Computed values

At the harmonic transition-state theory on RPBE//rev-vdW-DF2 level, the reaction Ru(CH2CHCHCH2)(PhEt)* → Ru(CH2CHCHCH)(PhEt)* + H* on Ru(10-15) precovered with 11.8 H per nm² (1.69 nm² cell, PhEt: ethylbenzene) (remark: an adsorbate's ring lies on the surface, and has nearly left its metal; the barrier may be too low, as DFT didn't follow the whole path; may be too fast, as any rise to the separated fragments isn't counted) shows a log10 of the forward rate constant in s⁻¹ (200 °C) of 6.5, a log10 of the forward rate constant in s⁻¹ (300 °C) of 7.6 and a log10 of the forward rate constant in s⁻¹ (400 °C) of 8.4.

At the r²SCAN+rVV10 level, the band of the symmetric N-H stretch of weakly hydrogen-bonded NH2 bonded to Si (2 modes per cell) at the reacting site after the step Ru(dmbd)(CO)3 → Ru(dmbd)(CO)2* + CO (dmbd = 2,3-dimethylbutadiene) on β-Si<sub>3</sub>N<sub>4</sub>(0001) (NH<sub>2</sub>: 6.0 nm⁻², NH: 6.0 nm⁻²) (cell area 1.5 nm²) (remark: not checked against measurements; the product may have lower forms) shows an infrared intensity (per cell, field normal to the surface) of 15 km/mol.

According to rev-vdW-DF2, the reaction RuCp2* → Ru(Cp)* + (Cp)* on Al-terminated RuAl(100) precovered with 16.1 H per nm² (1.61 nm² cell) (remark: the saddle is mainly another motion than the bond's breaking) has a Ru-C distance in the transition state (breaking bond) of 2.27 Å, a magnitude of the transition state's imaginary frequency (rigid slab) of 79 cm-1, a net Bader charge on the adsorbate in the transition state of -1.30 e and a zero-point correction to the forward barrier of -0.15 eV.

At the binary-encounter-Bethe (BEB) theory on G0W0 levels//ωB97X-D3(BJ) level, gaseous AlEt2 (name: diethylaluminium) (remark: not checked against measurements) shows a total electron-impact ionization cross section at 50 eV of 16.0 Å², a total electron-impact ionization cross section at 70 eV of 16.4 Å², a total electron-impact ionization cross section at 100 eV of 15.5 Å², a total electron-impact ionization cross section at 200 eV of 11.8 Å², a total electron-impact ionization cross section at 500 eV of 6.68 Å² and a total electron-impact ionization cross section at 1000 eV of 4.00 Å².

At the r²SCAN+rVV10 level, the reaction La-O + H2 → La-H + H-O of one molecule with one La-O bond in amorphous La2O3 (at one 2.44 Å bond picked for a low transition state, with the attacked La bonded to 6 O, and the leaving O to 4 La at angles of 90°, 119° and 137° to the bond, at the transition state) (remark: a learned potential made the glass; the attacked bond doesn't fully break) shows an imaginary wavenumber with the rest of the glass held still of 332 cm-1, a distance from the attacked La to the leaving O of 2.54 Å, a distance from the attacked La to the molecule's attacking H of 2.67 Å, a distance from the molecule's attacking H to the transferred H of 0.89 Å and a distance from the leaving O to the transferred H of 1.44 Å.

According to r²SCAN+rVV10, a free-standing SnO<sub>2</sub>(110) thin film (rutile, P42/mnm, 4 cation layers) (peroxo groups on both faces, from 2 extra O on each per 43 Å², 2×1 cell) (remark: not checked against measurements) has a mean cation Bader charge in cation layer 1 (counted from the surface, mean of both faces) of 2.51 e and a mean cation Bader charge in cation layer 2 (counted from the surface, mean of both faces) of 2.60 e.

According to PBEsol ΔSCF on r²SCAN+rVV10 geometries, an N atom (bonded to 2 H and N, and to Si of the surface) of intact adsorbed N2H4 on clean Si<sub>0.5</sub>Ge<sub>0.5</sub>(100)-p(2×2) with buckled dimers (θ = 0.82 nm⁻²) (remark: one random arrangement of the alloy) has a core-level N 1s binding energy (from the vacuum level of the adsorbate-free surface, calibrated to one measured line) of 406.85 eV.

At the DD-r²SCAN level, the complex formed by a Zn atom occupying an Al lattice site and an Y atom occupying an Al lattice site in alpha-Al<sub>2</sub>O<sub>3</sub> (lowest formation energy configuration for each q) (remark: not checked against measurements) shows a lowest principal value of the elastic dipole (positive if it expands the crystal) (charge -1, Fermi level at the valence band top) of 21.3 eV, a middle principal value of the elastic dipole (positive if it expands the crystal) (charge -1, Fermi level at the valence band top) of 37.3 eV and a highest principal value of the elastic dipole (positive if it expands the crystal) (charge -1, Fermi level at the valence band top) of 41.9 eV.

At the r²SCAN + T-matrix and Boltzmann transport level, a Ga atom occupying a C lattice site in 4H-SiC (4H, on C(h), q = 0, 2S = 1, n<sub>def</sub> = 1 × 10^20 cm^-3, directional average) (remark: this method missed its lab check; leaves out scattering by the defect's spin or reorientation; rough, as its electronic state depends on the k-points) shows a reduction of the lattice thermal conductivity at 300 K of 70 % and an added thermal resistivity at 300 K of 5.4 m K/kW.

According to HISS, the complex formed by the O vacancy and a Cu atom occupying a Zn lattice site in ZnO (M<sub>tot</sub> = 1 μ_B at q = +2, M<sub>tot</sub> = 0 μ_B at q = +1) has a mass-weighted displacement ΔQ between the charge states (+2/+1) of 2.38 amu^½ Å and a largest displacement of an atom between the charge states (+2/+1) of 0.22 Å.

According to DFT-HSE06, N_O near the Al<sub>2</sub>O<sub>3</sub>/Al<sub>0.25</sub>Ga<sub>0.75</sub>N(0001) interface (Al<sub>0.25</sub>Ga<sub>0.75</sub>N(0001)/a-Al<sub>2</sub>O<sub>3</sub>, Ga face, interface 1, 4.7 Å into a-Al<sub>2</sub>O<sub>3</sub>, site coordinated by 3 Al) (remark: one site in one model; includes a wider rearrangement of the stack; this method missed its lab check) has a transition level above valence band of Al0.25Ga0.75N (+2/0) of 1.08 eV, a transition level below conduction band of Al0.25Ga0.75N (+2/0) of 2.63 eV, a transition level above valence band of amorphous Al2O3 (+2/0) of 1.68 eV and a transition level below conduction band of amorphous Al2O3 (+2/0) of 3.75 eV.

At the CCSD(T) with measured sublimation enthalpies level, the reaction Ni(Me-amd)2(g) → Ni(s) + 1/2 C2H4(g) + 4 HCN(g) + 3 CH4(g) (Me-amd: N,N'-dimethylacetamidinate) shows a reaction enthalpy at 298 K of 2.11 eV.

At the harmonic transition-state theory on rev-vdW-DF2 level, the reaction Ni(dmap)2* → Ni(CH3N(CH3)CH2C(CH3)O)(dmap)* + H* on Al/Ni-terminated NiAl(110) precovered with 21.9 Ni per nm² (1.64 nm² cell, dmap: 1-dimethylamino-2-propoxide) (remark: this method missed its lab check on clean surfaces' barriers; may be too fast, as any rise to the separated fragments isn't counted) shows a log10 of the forward rate constant in s⁻¹ (200 °C) of 6.4, a log10 of the forward rate constant in s⁻¹ (300 °C) of 7.6, a log10 of the forward rate constant in s⁻¹ (400 °C) of 8.5 and a log10 of the reaction probability per collision from the gas (300 °C) of 0.0.

According to B3LYP-D4/C-PCM with no outer waters, [Hf(C<sub>2</sub>H<sub>4</sub>NO<sub>2</sub>)(C<sub>2</sub>H<sub>5</sub>NO<sub>2</sub>)(OH)(H<sub>2</sub>O)<sub>3</sub>]2+ (solvent: water) (pentagonal bipyramidal, singlet, ligand bound by 1 amine N and 2 carboxyl O, protonated at amine N; ligand, in any protonation state: glycinate) has a highest harmonic wavenumber of 3900 cm-1.

According to rev-vdW-DF2, the cross-layer V_S–F_S complex in freestanding single-layer 2H-WS<sub>2</sub> (remark: the same atoms are lower as another defect; such values missed their lab check) has a transition level above valence band (+1/0) of 0.72 eV, a transition level below conduction band (+1/0) of 1.14 eV, a transition level relative to the vacuum level (+1/0) of -5.21 eV, a transition level above valence band (0/-1) of 1.69 eV, a transition level below conduction band (0/-1) of 0.17 eV and a transition level relative to the vacuum level (0/-1) of -4.24 eV.

According to LC-ωPBE-D3(BJ)/SMD//B3LYP-D4, water-induced Si–N bond scission in aqueous SiF<sub>3</sub>-N(CH<sub>3</sub>)<sub>2</sub> (a molecular model of SiCN) (in neat water with 3 additional explicit waters, associative route) (remark: this method missed its lab check; in ωB97M-V/SMD it lies below a neighboring minimum, so is no barrier from that side) has a Gibbs energy of the third transition state relative to the separated reactants (2 H transfers, 25 °C) of 20.5 kJ/mol.